Calculated properties

niobium pentoxide (Nb₂O₅) [C2/m, monoclinic], applied [100]–[010] shear of +2.25% by LMBJ => mean electron effective mass 0.89 m_e; vs experiment: unstrained Nb2O5 (phase not stated): electron mass = 3 m_e (density-of-states)
cinnabar-type mercury selenide, applied [112̄0]–[11̄00] shear of +3.6% by LDA (VWN) => mean electron effective mass 1.36 m_e; vs experiment: unstrained HgSe (F-43m): electron mass = 0.03 m_e (density-of-states)
Pb₂Mg₆Se₄Te₃S [Fmm2, orthorhombic], (001)-plane biaxial strain: -3%, cell clamped out of plane by GGA-PBEsol => mean electron effective mass 0.35 m_e
C₇H₄Br₂Se [P2₁/m, monoclinic] by rVV10 (remark: doubtful) => mean electron effective mass 1.21 m_e
Cd₂Zn₂Se₃Te [C2, monoclinic] by r²SCAN => mean electron effective mass 0.10 m_e
LiLa₂AgO₂Te₂ [P4̄m2, tetragonal] by EV93 (remark: doubtful) => mean electron effective mass 1.11 m_e
C10H12O8 [P-1] by HSE06+D3(BJ) (remark: doubtful: the cell isn't fully relaxed) => mean electron effective mass 6.06 m_e
SrCaAs₄O₈ [Cm, monoclinic] by DFT-LDA => mean electron effective mass 1.46 m_e
PbZn₃Se₃Te [Imm2, orthorhombic] by r²SCAN => mean electron effective mass 0.33 m_e
PbCdF4 [P4/mmm], at 10 GPa by HSE => mean electron effective mass 0.45 m_e
2H-tin disulfide [P3̄m1, trigonal], applied [11̄00]–[112̄0] shear of +1.2% by TASK => mean electron effective mass 0.50 m_e
Sr₄ZnO₅ [I4/m, tetragonal] by GGA-PBEsol => mean electron effective mass 0.35 m_e
CuCd₂GaS₄ [I4̄2m, tetragonal], -1% [001] uniaxial strain by r²SCAN => mean electron effective mass 0.15 m_e
C₁₈H₄F₄N₄S₄ [P1̄, triclinic], pressurized to 1.5 GPa by DFT-LDA (remark: doubtful) => mean electron effective mass 1.84 m_e
M'-YTaO4 [P2/c], +1.2% shear strain between [010] and [001] by r²SCAN => mean electron effective mass 1.71 m_e
Al₂SSe₂ [Cc, monoclinic] by GGA-PBEsol => mean electron effective mass 0.22 m_e
Mg2Zn3S2Se3 [Imm2], -1% biaxial strain in the (010) plane by HSE => mean electron effective mass 0.19 m_e
CuGaSTe [Cc, monoclinic] by r²SCAN => mean electron effective mass 0.12 m_e
InAl₃P₃Sb [Pmm2, orthorhombic] by GGA-PBEsol (remark: doubtful) => mean electron effective mass 0.30 m_e
Sr₂YVO₆ [P2₁/c, monoclinic], pressurized to 8 GPa by r²SCAN (remark: doubtful) => mean electron effective mass 1.04 m_e
sulfur trioxide (SO₃) [Ama2, orthorhombic] by rev-vdW-DF2 => mean electron effective mass 0.73 m_e
C₂Cl₄N₃As [Cmcm, orthorhombic], lattice fixed to that of C₂Cl₄N₃P by r²SCAN => mean electron effective mass 1.29 m_e
Mg₂SiGeO₆ [C2/m, monoclinic] by GGA-PBEsol => mean electron effective mass 0.35 m_e
InAlO₃ [R3c, rhombohedral], under biaxial strain of -1% in the (0001) plane by r²SCAN => mean electron effective mass 0.32 m_e